Simulation summary

| Crystal | System | Theory | Remark | Result |
|---|---|---|---|---|
| clean, distorted cubic TaN(100) surface | surface Ta atom (bonded to 5 N, and to Cl and Mo of the adsorbate; 0.4 Å below the adsorbate-free surface's top heavy atom) beside intact adsorbed MoOCl4, adsorbed at a surface density of 0.65 × 10¹⁴ per cm² | RPBE ΔSCF on r2SCAN+rVV10 geometries | its lab check passed, but had no case like this; the thin slab distorts; the surface is metastable, as it has a lower form; partly dissociated, with a bond stretched by over 18%; the slab is probably too thin, so it may be 0.4 eV off; its calibration, in a metal, may not carry over; at best metastable, as a reacted form is lower | EB(Ta 4f7/2) (EF = 0, calibrated to one experimental line) 23.99 eV |
| clean Ta(110) | surface Ta atom (bonded to 10 Ta, and to O of the adsorbate; 0.1 Å above the adsorbate-free surface's top heavy atom; one of 4 alike) beside reacted H2O2 (split into 2 × OH (on Ta)), adsorbed at a surface density of 0.81 × 10¹⁴ per cm² | r2SCAN ΔSCF on r2SCAN+rVV10 geometries | other products may be lower | EB(Ta 4f7/2) (EF = 0, calibrated to one experimental line) 22.17 eV; XPS chemical shift of Ta 4f7/2 from the substrate component 0.60 eV; initial-state contribution to the Ta 4f7/2 core-level shift relative to the substrate peak 0.71 eV; ΔBE_final(Ta 4f7/2) vs. substrate peak -0.11 eV |